DFT results

crystal; symmetry; system; theory; remark; result
PtV₂; I4/mmm; (110) surface plane, 9.3 Å thick; HSE12; -; density of states within about 0.2 eV of the Fermi level 0.675 states/eV per atom
PtLa; -; (110)-oriented film, with a thickness of about 13 Å; PBEsol+SOC; -; density of states within about 0.2 eV of the Fermi level 0.543 states/eV per atom
VMo5; Cmmm; (100) surface, 8.8 Å film; GGA-PBEsol; doubtful; density of states within about 0.2 eV of the Fermi level 0.810 states/eV per atom
Al₆Ni₃Pt; P3m1; (11-20) surface plane, 8.1 Å thick; SG4; -; density of states within about 0.2 eV of the Fermi level 0.408 states/eV per atom
InAu₄; I4/m; -; LDA; -; density of states within about 0.2 eV of the Fermi level 0.304 states/eV per atom
CuCeOS; P4/nmm; (100) surface plane, 7.7 Å thick; GGA-PBEsol; -; "density of states within about 0.2 eV of the Fermi level 1.651 states/eV per atom; spin polarisation near the Fermi level 96.48 %; largest spin moment on one atom 0.775 μB"
PdRh₂; P-3m1; (0001) surface plane, 19.8 Å thick; GGA-PBEsol; -; density of states within about 0.2 eV of the Fermi level 1.768 states/eV per atom
ZnCoIr₂; -; (110)-oriented film, ca. 8 Å thick, outermost cobalt exchanged for nickel; GGA-PBEsol; -; "density of states within about 0.2 eV of the Fermi level 1.116 states/eV per atom; spin polarisation near the Fermi level -14.23 %; largest spin moment on one atom 1.333 μB"
LaMg₈; -; (110)-oriented film, approx. thickness: 14 Å, orientation: {100} (parent cubic basis), substitution: Ca for outermost Mg; WC; -; density of states within about 0.2 eV of the Fermi level 0.736 states/eV per atom
Gd2AgZn; P4/mmm; (110) surface, 7.6 Å film; HISS; -; "density of states within about 0.2 eV of the Fermi level 0.650 states/eV per atom; spin polarisation near the Fermi level 13.64 %; largest spin moment on one atom 7.472 μB"
Ti₄SbN₂S; P-6m2; -; HSE; -; density of states within about 0.2 eV of the Fermi level 0.356 states/eV per atom
NbTa₃C; C2/m; (110) surface plane, 12.5 Å thick; HSE; -; density of states within about 0.2 eV of the Fermi level 0.562 states/eV per atom
PdTa₃; Cmmm; (100) surface plane, 5.2 Å thick; r2SCAN+SOC; -; density of states within about 0.2 eV of the Fermi level 1.048 states/eV per atom
AuMgSr₂; -; (110)-oriented film, roughly 8 angstroms thick, using the ordered phase's crystallographic axes; GGA-PBEsol; doubtful; density of states within about 0.2 eV of the Fermi level 0.909 states/eV per atom
TaNbCSe2; P3m1; -; rev-vdW-DF2; -; density of states within about 0.2 eV of the Fermi level 0.198 states/eV per atom
LaZnGa3; -; (100) film, about 9 Å thick, with Al for the outermost Ga; GGA-PBEsol; doubtful; density of states within about 0.2 eV of the Fermi level 0.495 states/eV per atom
Cu₃RuY₄; P4/mmm; -; HSE; -; density of states within about 0.2 eV of the Fermi level 0.541 states/eV per atom
AlCu₃Ag₂; P2/m; (001) surface plane, 13.1 Å thick; GGA-PBEsol; -; density of states within about 0.2 eV of the Fermi level 0.290 states/eV per atom
SnIrCa; P-62m; (10-10) surface plane, 6.2 Å thick; HSE; -; density of states within about 0.2 eV of the Fermi level 0.196 states/eV per atom
W₂VSi₆; C222; (001) surface plane, 19.3 Å thick; HSE; -; density of states within about 0.2 eV of the Fermi level 0.250 states/eV per atom
GaNiPt₄; Cmmm; (100) surface plane, 7.8 Å thick; GGA-PBEsol; -; "density of states within about 0.2 eV of the Fermi level 0.988 states/eV per atom; spin polarisation near the Fermi level -11.19 %; largest spin moment on one atom 0.521 μB"
Sn₄Au₅Cu; -; (110)-oriented film, with a thickness of about 12 Å; GGA-PBEsol; doubtful; density of states within about 0.2 eV of the Fermi level 0.362 states/eV per atom
Ga₂Mg₄Sr; Cmmm; -; MS0; -; density of states within about 0.2 eV of the Fermi level 0.406 states/eV per atom
VFePtPd; I-4m2; (100) surface, 7.5 Å film; r2SCAN+rVV10; doubtful; "density of states within about 0.2 eV of the Fermi level 0.851 states/eV per atom; spin polarisation near the Fermi level -31.71 %; largest spin moment on one atom 3.300 μB"
TaGe; P213; (001) surface, 12.7 Å film; MS-B86bl; -; density of states within about 0.2 eV of the Fermi level 0.421 states/eV per atom
AlRh₂Ta; I4/mmm; -; r2SCAN+rVV10; -; "density of states within about 0.2 eV of the Fermi level 0.397 states/eV per atom; mean Fermi velocity 3.562 10⁵ m/s"
Ga₂PdHf₆; P-62m; (10-10) surface plane, 6.7 Å thick; r2SCAN+SOC; -; density of states within about 0.2 eV of the Fermi level 1.067 states/eV per atom
ZnTi₂Zr₃; -; (110)-oriented film, ca. 9 Å thick, outermost titanium exchanged for hafnium; r²SCAN; -; "density of states within about 0.2 eV of the Fermi level 0.952 states/eV per atom; spin polarisation near the Fermi level -10.93 %; largest spin moment on one atom 0.494 μB"
Pt₄La₃Ge₂; C2/m; (010) surface plane, 8.6 Å thick; GGA-PBEsol; -; density of states within about 0.2 eV of the Fermi level 0.769 states/eV per atom
MgHfZrPd; P4mm; -; GGA-PBEsol; -; "density of states within about 0.2 eV of the Fermi level 0.564 states/eV per atom; mean Fermi velocity 4.587 10⁵ m/s; shear modulus (Hill average) 45.38 GPa; Young's modulus (Hill average) 117.2 GPa; elastic constant C11 162.5 GPa; elastic constant C12 65.77 GPa"
MnSmSi; P4/nmm; -; PBEsol+SOC; -; "density of states within about 0.2 eV of the Fermi level 3.233 states/eV per atom; largest spin moment on one atom 5.419 μB; largest orbital moment on one atom, in size 1.831 μB"
Al₂NiPtTi₂; P-6m2; -; GGA-PBEsol; -; density of states within about 0.2 eV of the Fermi level 0.760 states/eV per atom